compound, space group, system, method, remark, result, experiment
C34H16, P2_1/c, "under biaxial strain of -2.25% in the (001) plane, other dimensions fixed", r2SCAN+D3(BJ), -, hole effective mass (harmonic mean over directions) 2.229 m₀, -
Sr2CaSn3O9, Pm, -, DFT-r2SCAN, -, hole effective mass (harmonic mean over directions) 2.202 m₀, -
IrAsF6, R-3, -, mBEEF, -, hole effective mass (harmonic mean over directions) 2.845 m₀, -
BeCdGeO4, I-4, -, DFT-PBEsol, -, hole effective mass (harmonic mean over directions) 2.064 m₀; G_H 45.39 GPa; Young's modulus (Voigt–Reuss–Hill average) 118.6 GPa; second-order elastic constant C11 185.9 GPa; second-order elastic constant C12 95.44 GPa, -
CO2, P4_2/mnm, P = 1.5 GPa, HSE06+D3, doubtful: two programs disagree under rVV10, hole effective mass (harmonic mean over directions) 2.658 m₀, -
Hf2Ag2ZnF14, C2/m, P = 5 GPa, DFT-PBEsol, doubtful, hole effective mass (harmonic mean over directions) 2.122 m₀, -
NaCuCdS2, P3m1, P = 1.5 GPa, TASK, doubtful, hole effective mass (harmonic mean over directions) 0.481 m₀, -
GeBi2Te4, R3m, "R3m-type order, 30% pairs of dissimilar atoms", r2SCAN+rVV10, doubtful: the gap is so narrow that the bands may be inverted, hole effective mass (harmonic mean over directions) 0.344 m₀, -
Ca4N2HCl, R-3m, -, DFT-r2SCAN, doubtful, hole effective mass (harmonic mean over directions) 2.937 m₀, -
Pb2Sc2O5, C2/m, -, DFT-PBEsol, -, hole effective mass (harmonic mean over directions) 1.357 m₀, -
NaBiW2S8, C2/m, -, DFT-r2SCAN, doubtful, hole effective mass (harmonic mean over directions) 1.356 m₀, -
brookite TiO2, -, [001]–[100] shear strain: +5.4%, DFT-r2SCAN, -, hole effective mass (harmonic mean over directions) 1.547 m₀; strain energy per atom 10.79 meV per atom; shear component of the stress tensor 5.922 GPa, "unstrained TiO2 (anatase, I41/amd): hole mass 0.8 m_e"
Mg7Se5Te2, R3m, +2% uniaxial deformation along [11-20], DFT-r2SCAN, -, hole effective mass (harmonic mean over directions) 0.555 m₀; strain energy per atom 1.568 meV per atom; uniaxial normal stress (compression negative) 0.891 GPa, -
AgCdPS4, I-4, constrained to the NaCdPS4 lattice, DFT-HSE06, doubtful, hole effective mass (harmonic mean over directions) 1.033 m₀, -
HfTiO4, P-42_1m, (001) in-plane biaxial strain of +1%, DFT-PBEsol, -, hole effective mass (harmonic mean over directions) 2.724 m₀; strain energy per atom 2.329 meV per atom; avg. in-plane stress (+ = tension) 3.577 GPa, -
CdIn2SiO6, R3, +1.5% uniaxial deformation along [0001], DFT-PBEsol, doubtful, hole effective mass (harmonic mean over directions) 2.359 m₀, -
Ga4Se3S, Cm, -, rev-vdW-DF2, -, hole effective mass (harmonic mean over directions) 0.247 m₀, -
Pb2SeTe, -, freestanding sheet, DFT-PBEsol, doubtful, hole effective mass (harmonic mean over directions) 0.127 m₀, -
Ba2Sr4N3H3, C2/m, "under biaxial strain of +1.5% in the (010) plane, other dimensions fixed", DFT-HSE06, doubtful, hole effective mass (harmonic mean over directions) 1.842 m₀, -
SrNb6O16, Amm2, -, r2SCAN+rVV10, -, hole effective mass (harmonic mean over directions) 2.504 m₀, -
Sr2MgSO6, Fm-3m, -, mBJ, doubtful, hole effective mass (harmonic mean over directions) 1.408 m₀, -
C5H8N4O4, Cc, P = 4 GPa, rVV10, -, hole effective mass (harmonic mean over directions) 2.448 m₀, -
brownmillerite Sr2In2O5, Ima2, -0.5% uniaxial deformation along [010], DFT-r2SCAN, doubtful, hole effective mass (harmonic mean over directions) 0.739 m₀, -
Pb4HgS5, R-3m, -, DFT-r2SCAN, -, hole effective mass (harmonic mean over directions) 0.360 m₀, -
COS, R3m, (10-10) in-plane biaxial strain of -1%, HSE06+D3, doubtful, hole effective mass (harmonic mean over directions) 4.074 m₀, -
CdInGaGeN4, I-4, "uniaxial [100] strain of -3%, laterally clamped", DFT-r2SCAN, -, hole effective mass (harmonic mean over directions) 0.308 m₀; strain energy per atom 9.484 meV per atom; uniaxial normal stress (compression negative) -7.400 GPa, -
BaCaHf2O6, P4/mmm, -, DFT-PBEsol, doubtful, hole effective mass (harmonic mean over directions) 1.226 m₀, -
PbCd2SeTe2, Cm, -, DFT-PBEsol, -, hole effective mass (harmonic mean over directions) 0.603 m₀, -
La2STeH2, P-3m1, +1% uniaxial strain along [1-100], DFT-r2SCAN, -, hole effective mass (harmonic mean over directions) 0.750 m₀; strain energy per atom 0.777 meV per atom; uniaxial normal stress (compression negative) 1.302 GPa, -
KAgO2, Cmcm, -, DFT-r2SCAN, -, hole effective mass (harmonic mean over directions) 2.667 m₀, -
C4H6N4O3S2, P-1, -, r2SCAN+D3(BJ), doubtful, hole effective mass (harmonic mean over directions) 6.071 m₀, -
AgTaO3, C2/m, -, r2SCAN-L, -, hole effective mass (harmonic mean over directions) 1.411 m₀, -